Pb2CaO2Br2(001) surface (C2/m, monoclinic) | band alignment in G0W0 (on r2SCAN's bands) | G0W0 ionization potential 7.14 eV | EA (G0W0, most stable surface) 3.24 eV
Hg3SeS2 (Cc) | HSE06 hybrid DFT | enthalpy of formation -0.27 eV/atom
Sc6CoCu5 (Immm) | r2SCAN+rVV10 | net magnetic moment μ 0.00 Bohr magnetons per atom
PbFe6Ge (P4/mmm, tetragonal) | r2SCAN meta-GGA | calculated density 9.43 g/cc | E_hull (compound itself excluded from the hull) 244 meV/atom | cohesive energy of the solid 4.14 eV/atom | N(E_F) 0.46 per eV per atom
CrNiAg2F7 weberite | r2SCAN+U | theoretical minimum direct band gap 1.95 eV
Zr2Co17 (R-3m), (10-10) surface | r2SCAN meta-GGA | surface energy 2.37 J m⁻²
ZnAl4As4Se (R3m) | G0W0 with spin-orbit coupling | theoretical bandgap 2.36 eV
Sc16O15 (R-3m, rhombohedral) | r2SCAN+rVV10 | bulk modulus K 186 GPa